{"formula": "clean Ru(0001) surface", "case": "reaction Ru(cymene)(chd) → C16H21Ru* + H* (by C-H scission; Ru(cymene)(chd) = (1,3-cyclohexadiene)(p-cymene)ruthenium) at a full inhibitor layer of bis(dimethylamino)dimethylsilane (bound by SiMe2(NMe2)2 → SiC6H17N2* + ½ H2; 1.9 per nm²), 10 Pa gas pressure, 1.57 nm² cell", "xc": "transition-state theory on optB88-vdW//r2SCAN+rVV10", "remark": "not checked against measurements; an unconfirmed saddle; the inhibitors move aside, over an unknown barrier; with estimated vibrations", "Arrhenius Ea of the reaction from the adsorbed state at 250 °C [eV]": 1.97, "log10(k/s⁻¹) from the adsorbed state at 250 °C": -6.7, "log10 of the reverse rate constant in s⁻¹ at 250 °C": 8.5, "lg of the reactive collision probability at the surface at 250 °C": -17.5}
{"formula": "HF on SH/H-terminated Ge(100)-(2×1), one of each per dimer, with the SH groups all on one side of the dimer row", "case": "associative (non-dissociative) adsorption at 0.78 nm⁻²", "xc": "HSE06-D3//r2SCAN+rVV10", "remark": "not checked against measurements", "ΔE_ads (negative means binding) [eV]": -0.46}